Calculated properties

At the r²SCAN level, La5NiZn4 in P4/mmm shows a volume of 25.5 Å3/atom.
According to r²SCAN, Pd3AgB in Amm2 has a volume of 14.2 Å3/atom.